TaNi3AlGa [#99] was studied in MS-PBEl, where its volume equals 12.5 A^3/atom.